Q: What does HISS+SOC give for the (11-20) surface of SnGe3Se3Te [R3m] (6.1 Å film)?
A: The electron affinity is 4.1 eV.

Task: estimate the SG4 result for a sheet of TlAsS2 [P-1] (1 layer).
Answer: electron affinity 3.4 eV

Task: estimate the HSE06 hybrid DFT result for the (010) monoclinic strontium metavanadate surface [C2/m, No. 12] (film thickness 5.4 Å).
Answer: electron affinity 3.8 eV

Task: estimate the r2SCAN meta-GGA result for a thin (010)-oriented layer of AcLaS₄ (about 8 Å thick, orientation given in the ordered crystal's axes, with lutetium in place of the outermost actinium).
Answer: electron affinity 3.4 eV

Task: estimate the DFT (PBEsol) result for the (001) monoclinic PbCdOCl₂ surface [P2₁/c, No. 14] (film thickness 8.9 Å).
Answer: electron affinity 4.2 eV

Task: estimate the SCAN+rVV10 result for the (112̄0) hexagonal CsSnSb surface [P6₃mc, No. 186] (film thickness 9.0 Å).
Answer: electron affinity 2.8 eV

Q: What does WC give for the (001) orthorhombic Na₄TlI₅ surface [Immm, No. 71] (film thickness 11.5 Å)?
A: The electron affinity is 1.9 eV.

Task: estimate the HSEsol result for the (010) orthorhombic thallic fluoride surface [Pnma, No. 62] (film thickness 10.6 Å).
Answer: electron affinity 7.6 eV

Task: estimate the HSE06 hybrid DFT result for the (112̄0) trigonal ordered MgSe₀.₅Te₀.₅ surface [P3m1, No. 156] (film thickness 8.8 Å).
Answer: electron affinity 3.1 eV

Task: estimate the HSE06 hybrid DFT result for the (100) tetragonal NbVO₅ surface [P4/nmm, No. 129] (film thickness 6.8 Å).
Answer: electron affinity 4.7 eV

Q: What does HSEsol give for the (001) surface of ZnGeO3 [Pnma] (10.0 Å film)?
A: The electron affinity is 5.0 eV.

Q: What does r2SCAN meta-GGA give for a 2D slab of rhombohedral strontium dithionate [R3, No. 146] (2L)?
A: The electron affinity is 2.0 eV.

Q: What does r2SCAN+D3(BJ) give for a 2D slab of monoclinic WSSe [Pm, No. 6] (1 monolayer)?
A: The electron affinity is 3.8 eV.

Task: estimate the r2SCAN meta-GGA result for the (110) monoclinic Pb₃SSeTe surface [P2₁/m, No. 11] (film thickness 7.7 Å).
Answer: electron affinity 3.4 eV

Q: What does HSE06 hybrid DFT give for the (100) tetragonal indium orthoarsenate surface [I4₁/amd, No. 141] (film thickness 10.3 Å)?
A: The electron affinity is 5.4 eV.

Task: estimate the DFT-LDA result for a 2D slab of trigonal Li₂HfBr₆ [P3̄1m, No. 162] (1 monolayer).
Answer: electron affinity 4.2 eV